Computed values

Within optB88-vdW//rev-vdW-DF2, the reaction SiH3N(CH3)2* → N(CH3)2* + SiH3* on Si-terminated TaSi2(10-12) precovered with 3.9 N(CH3)2 per nm² (1.53 nm² cell) (remark: the same calculation in rev-vdW-DF2 missed its lab check on clean surfaces' barriers; the barrier may be far too high, as the path may not begin at the reactant's lowest pose; the layer rearranges into a higher form than its reference, and a lower one may exist; a lower path, on which other bonds change too, may exist; it binds differently on the clean surface) is found to have an energy of the transition state less that on the clean surface, both relative to the gas of 1.97 eV. Within r2SCAN+rVV10 on rescaled r2SCAN geometries, He trapped at a vacancy of N in WN (tungsten mononitride) (Pm-3m) (He next to 5 N) (remark: not checked against measurements; a site further from the vacancy may bind it more) is found to have a binding energy of interstitial He to the vacancy (positive if they attract, without zero-point energy) of 0.04 eV and a binding energy of interstitial He to the vacancy (positive if they attract, with zero-point energy from r2SCAN) of 0.05 eV. Ag on Hf's site in 1T-HfS2 (P-3m1) was studied in r2SCAN+rVV10 (remark: this charge state isn't settled), where its distance from the Ag atom to its nearest neighbour, S (charge -1) equals 2.44 Å and its displacement of the Ag atom from the lattice site (charge -1) equals 0.00 Å. A C atom (in CH3O; bonded to 3 H and O) of reacted SiMe3(OMe) (split into C3H9Si (on Si and Ti) and CH3O (on Ti)) on bare (001) surface of C54-TiSi2 (coverage 0.64 per nm²) was studied in r2SCAN ΔSCF on r2SCAN+rVV10 geometries (remark: its lab check passed, but had no case like this; the thin slab distorts; the surface is metastable, as it has a lower form; other products may be lower), where its core-level C 1s binding energy (from the Fermi level, calibrated to one measured line) equals 286.60 eV. Within one-shot HSE06 on r2SCAN+rVV10 orbitals and geometries, a free-standing HfO2 slab (parent phase: polar orthorhombic Pca21, orientation: (100), cation layers: 6) (polar axis c, 1×2 cell, bare, doped with 1 Ta for Hf and 1 N for O per 51 Å² cell, dopants in the second cation layer) (remark: the same calculation in r2SCAN+rVV10 missed its lab check; the doped film is only metastable; the doped film is only metastable with the dopants in the middle) is found to have a segregation energy from the film's middle (negative if favorable) of -0.163 eV per Ta. Within hybrid DFT (HSE06), Be_Si in 4H-silicon carbide (4H polytype, charge -1, spin 1/2, on the hexagonal site of Si, about Cs symmetry, nucleus: Be with 3 C at 1.82 to 1.83 Å, part of the defect, 2.29 Å from the atom with the most spin) is found to have an isotropic ⁹Be hyperfine coupling a of 2.61 MHz, an axial ⁹Be hyperfine coupling b (A∥ = a + 2b) of -1.41 MHz, a quadrupole coupling eQVzz/h of ⁹Be of 1.72 MHz, a field-gradient asymmetry η of 0.02, a net spin on the atom (in its Voronoi cell) of 0.053 electrons and a net s spin on the atom (in its PAW sphere) of -0.002 electrons. Within harmonic transition-state theory on rev-vdW-DF2, the reaction Rh(hfac)(CO)2* → Rh(CO)2* + hfac* on Rh(111) precovered with 5.7 CO per nm² (1.57 nm² cell, hfac: hexafluoroacetylacetonate) (remark: this method missed its lab check on clean surfaces' barriers; the barrier may be too high, as the path starts above the reactants' lowest state; may be too fast, as any rise to the separated fragments isn't counted) is found to have a log10 of the forward rate constant in s⁻¹ (200 °C) of 3.0, a log10 of the forward rate constant in s⁻¹ (300 °C) of 4.6, a log10 of the forward rate constant in s⁻¹ (400 °C) of 5.7 and a log10 of the reaction probability per collision from the gas (300 °C, if the layer doesn't block it) of 0.0. near-interfacial V_O defect containing 2 added H atoms, a-Al2O3 on a-SiO2 (5.2 Å into the amorphous Al2O3 from interface 1) was studied in hybrid DFT (HSE06) (remark: one site in one model; the passivant doesn't stay bonded at the defect; includes a wider rearrangement of the stack; an unsure charge correction; this method missed its lab check), where its transition level above valence band of amorphous Al2O3 (+4/+2) equals 2.36 eV. Within hybrid DFT (HSE06), the H_i–B_Si complex in zircon-type hafnium silicate (charge +1, spin 1/2, about C1 symmetry, nucleus: O with 1 B at 1.41 Å and 2 Hf at 2.17 to 2.28 Å, 2.44 Å from the atom with the most spin) is found to have an isotropic ¹⁷O hyperfine coupling a of -7.62 MHz, an axial ¹⁷O hyperfine coupling b (A∥ = a + 2b) of -12.4 MHz, a quadrupole coupling eQVzz/h of ¹⁷O of -4.24 MHz, a field-gradient asymmetry η of 0.58, a net spin on the atom (in its Voronoi cell) of 0.070 electrons and a net s spin on the atom (in its PAW sphere) of 0.002 electrons. Ti on W's site in free-standing monolayer WSSe (Janus 2H) was studied in r2SCAN+rVV10 (remark: not checked against measurements), where its formation energy when neutral (from hcp Ti and bcc W) equals -0.73 eV. Within ωB97X-D3(BJ), the gas-phase abstraction Co(Me-amd)2 + OH → Co(CH3NC(CH3)NCH2)(Me-amd) + H2O (Me-amd: N,N'-dimethylacetamidinate) is found to have a O-H distance (new bond in the second product) of 0.96 Å, a O-H Mayer bond order (new bond in the second product) of 1.00 and a Hirshfeld charge on the O in the second product of -0.33 e. a shorted metal-ferroelectric-metal structure of Pca2_1 ZrO2(001) with Pt(110) as top and bottom electrodes (8 cation planes thick, fcc Pt strained to fit the film, abrupt single-domain model, polarization counted from cubic fluorite, polarized from bottom to top, with one O moved from the film's outermost layer into the electrode at the bottom interface, one per 80 Å², neutral cell) was studied in r2SCAN+rVV10 (remark: not checked against measurements; the electrode is strained by up to 5.3%; an electrode reconstructed; the defect may be spread over several sites), where its distance from the emptied site to the nearest Zr (after relaxation) equals 2.26 Å, its distance from the emptied site to the nearest Pt (after relaxation) equals 1.73 Å, its distance from the emptied site to the nearest O (after relaxation) equals 2.45 Å and its distance from the moved O to the nearest Pt (after relaxation) equals 1.98 Å. the gas-phase reaction WOCl4 + HN(CH3)2 → WO(N(CH3)2)Cl3 + HCl was studied in PBE0-D3(BJ)//ωB97X-D3(BJ) (remark: the same calculation in ωB97M-V missed its lab check on transition metals' reaction enthalpies), where its reaction enthalpy at 298 K equals -25.2 kJ/mol. Within HSE06 on r2SCAN+rVV10 geometries, polar orthorhombic Hf0.75Zr0.25O2 (space group 29) with cation-site Sr at 3.12% and compensating O vacancies on 1.56% of the O sublattice (stress-free, one quasi-random Hf23Zr8SrO63 cell, uniform polarization reversal through the tetragonal structure) (remark: not checked against measurements) is found to have a switching barrier of 60.3 meV per formula unit. Within rev-vdW-DF2//r2SCAN+rVV10, the removal of one surface atom as ZrBr(g) on initially unpassivated ZrN(100) with bromine adsorbed to an areal density of 9.5 atoms/nm² (0.84 nm² cell) (remark: not checked against measurements; an upper bound) is found to have a removal energy (at the easiest site found, with any ligands taken from the surface) of 7.85 eV. the gas-phase ligand exchange MnCp2 + AlCl3 → MnCpCl + AlCpCl2 was studied in ωB97X-D3(BJ) (remark: a ground state's spin is unsure), where its reaction entropy at 298 K and 1 bar equals 7.3 J/(mol K) and its zero-point contribution to the reaction enthalpy equals 4.4 kJ/mol.